Computed values

At the r²SCAN+D4 level, NH3S2O6 [P1] (no spin) shows a calculated least direct gap of 6.00 eV.